ordered BeZn₀.₅Cd₀.₅S₂ [Pc], constrained to the Be₂ZnCdSe₄ lattice | SevenNet-0 (machine-learned potential) | lowest optical phonon frequency at Γ (imaginary shown as negative) 65.57 cm^-1
ordered GaAs₀.₄Sb₀.₆ [Imm2], constrained to the In₅As₂Sb₃ lattice | r²SCAN | average nearest-neighbor distance ⟨d_NN⟩ 2.702 Å | average distance from the Ga site to its 4 nearest neighbors 2.763 Å